Simulation summary

Sn4Ge4SeSTe6 (space group P-1); HSE12; calculated band gap: 0.54 eV
Cl₂HRb₃, slab model of the (112̄0) surface, ~9 Å thick ({110} of the parent cubic lattice); PBEsol; calculated band gap: 2.76 eV
AlCoCu(1 0 0) surface (space group P2₁/m), 15.4 Å thick film; HSE03; calculated band gap: 0.00 eV
CdSe₄TeZn₄(112̄0) surface (space group R3m), 8.2 Å thick film; HISS+SOC; calculated band gap: 2.65 eV
CaSb(101̄0) surface (space group P6₃/mmc), 12.3 Å thick film; HSEsol+SOC; calculated band gap: 0.00 eV
ScFeCo2Sb2 (space group Pmn21), (100) surface, 8.3 Å film; PBEsol+DMFT; calculated band gap: 0.00 eV
Ag₆Al, slab model of the (101) surface, ~9 Å thick ({771} of the parent cubic lattice), outermost Ag replaced by Au; HISS; calculated band gap: 0.00 eV
Cd₄SSe₃ (space group P4̄3m); HSE06@PBE; calculated band gap: 1.53 eV